| compound | space group | theory | calculated band gap [eV] | measured |
|---|---|---|---|---|
| HfInAuF6 | P-1 | r2SCAN | 0.00 | - |
| Al2Se3 | P21/m | r²SCAN+rVV10 | 1.78 | Al2Se3 (defect wurtzite, P63mc): band gap 3.1 eV (300 K) |